DFT results

formula  symmetry  case  theory  remark  result
Ca$_3$LaCr$_2$Ti$_2$O$_{12}$  P1, triclinic  -  r2SCAN+U  -  density 4.83 g/cm³; energy above competing phases 14 meV/atom
Li-Ca-Pb compound LiCaPb  P$\bar{6}$m2, hexagonal  wavelength: 633, thickness: 10  r2SCAN, for the best-conducting or the mean polarisation  above a zero of ε1 at 0.77 eV that is too damped to count  energy of the lowest plasmon for the best-conducting or the mean polarisation 11.31 eV